Computed values

At the PBEsol on HSE06 geometries level, an O vacancy with added S (charge +6; 2.2 Å into the amorphous HfO2 from the interface; nearest its centre are S at 0.0 Å, O at 1.5 Å and O at 1.5 Å) in a stack of amorphous HfO2 on amorphous In2O3 (remark: atoms' shifts narrowly missed their lab check; one small model of the interface; includes a wider rearrangement of the stack) shows an initial-state Hf 4f binding-energy shift caused by the defect (one atom 3.1 Å from the defect's centre, the higher in value of 2 sorts there) of 1.06 eV, an initial-state O 1s binding-energy shift caused by the defect (one atom 3.2 Å from the defect's centre, the lower in value of 2 sorts there) of 0.86 eV, an initial-state O 1s binding-energy shift caused by the defect (one atom 3.2 Å from the defect's centre, the higher in value of 2 sorts there) of 0.95 eV, an initial-state Hf 4f binding-energy shift caused by the defect (one atom 3.3 Å from the defect's centre) of 0.58 eV, an initial-state O 1s binding-energy shift caused by the defect (one atom 3.4 Å from the defect's centre, the lower in value of 2 sorts there) of 0.11 eV and an initial-state O 1s binding-energy shift caused by the defect (one atom 3.4 Å from the defect's centre, the higher in value of 2 sorts there) of 1.12 eV.